Computed values

Compound  System  Functional  Remark  Result
amorphous gallium zinc oxide with an atomic Ga:Zn ratio of 2:1  Ga atom (neighbours O at 1.88, 1.93 and 1.97 Å; H at 1.84 Å; nearest metal Ga at 2.93 Å; 1.84 Å from the defect) with the most spin in its sphere at an O vacancy with one H 3.0 Å away (charge 0; as H on metal; the missing O was bonded to 2 Ga and 2 Zn; the metals nearest to the vacant site are Ga at 1.9 Å, Zn at 2.1 Å, Ga at 2.1 Å, Zn at 3.2 Å and Ga at 3.2 Å)  DFT (r2SCAN)  a learned potential made the glass; this form is never the stable one in HSE06  site-projected s spin magnetisation (PAW sphere) 0.118 electrons; p-orbital spin population in the atom's PAW sphere 0.104 electrons; net spin of d character in the atom's projector augmented-wave sphere 0.005 electrons
InGaZnO4 (amorphous, low density, 5.53 g/cm³)  H atom (neighbours Ga at 1.66 Å (which has 3 O), Zn at 1.83 Å (3 O); nearest O at 2.65 and 2.75 Å) at an O vacancy holding one H (charge 0; as H on metal; the missing O was bonded to 1 In, 1 Ga and 1 Zn; nearest metals Ga at 1.7 Å, Zn at 2.2 Å, In at 2.6 Å, Zn at 3.1 Å and Zn at 3.5 Å)  HSE06 on r²SCAN geometries  a learned potential made the glass; this form is never the stable one in HSE06  site-projected s spin magnetisation (PAW sphere) 0.005 electrons
amorphous indium zinc oxide with an atomic In:Zn ratio of 1:1  O atom (neighbours Zn at 1.99 Å (which has 4 O), Zn at 2.01 Å (4 O), In at 2.01 Å (3 O); 3.89 Å from the defect) at an O vacancy holding one H (charge 0; as H on metal; the missing O was bonded to 1 In and 2 Zn; nearest metals Zn at 1.6 Å, In at 2.1 Å, Zn at 2.3 Å, In at 2.9 Å and Zn at 3.4 Å)  DFT (r2SCAN)  a learned potential made the glass; this form is never the stable one in HSE06  site-projected s spin magnetisation (PAW sphere) 0.002 electrons; p-orbital spin population in the atom's PAW sphere 0.063 electrons
amorphous oxide with a metal composition of In:Ga:Zn = 2:1:1  O atom (neighbours In at 2.10 Å (which has 6 O), In at 2.22 Å (4 O), In at 2.32 Å (6 O), In at 2.36 Å (6 O); 2.91 Å from the defect) at an O vacancy with one H 2.4 Å away (charge 0; as H on metal; the missing O was bonded to 1 In and 2 Ga; the metals nearest to the vacant site are In at 1.8 Å, In at 2.4 Å, Ga at 2.6 Å, Zn at 3.0 Å and Ga at 3.5 Å)  DFT (r2SCAN)  a learned potential made the glass; this form is never the stable one in HSE06  site-projected s spin magnetisation (PAW sphere) 0.008 electrons; p-orbital spin population in the atom's PAW sphere 0.120 electrons
amorphous gallium zinc oxide with an atomic Ga:Zn ratio of 5:1  Ga atom (neighbours O at 1.79, 1.87 and 1.94 Å; nearest metal Ga at 3.01 Å; 1.7 Å from the defect) at an O vacancy (charge +1; the missing O was bonded to 3 Ga; nearest metals Ga at 1.5 Å, Ga at 1.7 Å, Ga at 3.0 Å, Ga at 3.2 Å and Ga at 3.6 Å)  HSE06 on r²SCAN geometries  a learned potential made the glass; this form is never the stable one in HSE06  site-projected s spin magnetisation (PAW sphere) 0.042 electrons; p-orbital spin population in the atom's PAW sphere 0.068 electrons; net spin of d character in the atom's projector augmented-wave sphere 0.018 electrons
amorphous indium zinc oxide with an atomic In:Zn ratio of 2:1  In atom (neighbours O at 2.02, 2.10 and 2.30 Å; H at 1.90 Å; nearest metal In at 3.06 Å; 1.77 Å from the defect) at an O vacancy holding one H (charge 0; as H on metal; the missing O was bonded to 3 In; nearest metals In at 1.8 Å, In at 2.3 Å, In at 2.3 Å, Zn at 3.1 Å and In at 3.5 Å)  LAK on r²SCAN geometries  a learned potential made the glass; it may ionize in a larger cell; this form is never the stable one in HSE06  site-projected s spin magnetisation (PAW sphere) 0.026 electrons; p-orbital spin population in the atom's PAW sphere 0.049 electrons; net spin of d character in the atom's projector augmented-wave sphere 0.010 electrons
amorphous oxide with a metal composition of In:Ga:Zn = 1:1:2  In atom (neighbours O at 2.08, 2.08, 2.21, 2.24, 2.32 and 2.45 Å; nearest metal Zn at 2.96 Å; 7.18 Å from the defect) at an O vacancy holding one H (charge 0; as H on metal; the missing O was bonded to 2 Ga and 1 Zn; nearest metals Ga at 1.5 Å, Zn at 2.0 Å, In at 3.0 Å, Zn at 3.2 Å and Zn at 3.3 Å)  DFT (r2SCAN)  a learned potential made the glass; this form is never the stable one in HSE06  site-projected s spin magnetisation (PAW sphere) 0.002 electrons; p-orbital spin population in the atom's PAW sphere 0.002 electrons; net spin of d character in the atom's projector augmented-wave sphere 0.001 electrons
amorphous gallium zinc oxide with an atomic Ga:Zn ratio of 1:2  Zn atom (neighbours O at 1.93, 1.98 and 2.02 Å; H at 1.69 Å; nearest metal Zn at 2.86 Å; 1.69 Å from the defect) at an O vacancy holding one H (charge 0; as H on metal; the missing O was bonded to 1 Ga and 2 Zn; nearest metals Zn at 1.2 Å, Ga at 1.7 Å, Zn at 2.5 Å, Zn at 3.3 Å and Ga at 3.4 Å)  LAK on r²SCAN geometries  a learned potential made the glass; it may ionize in a larger cell; this form is never the stable one in HSE06  site-projected s spin magnetisation (PAW sphere) 0.017 electrons; p-orbital spin population in the atom's PAW sphere 0.028 electrons; net spin of d character in the atom's projector augmented-wave sphere 0.013 electrons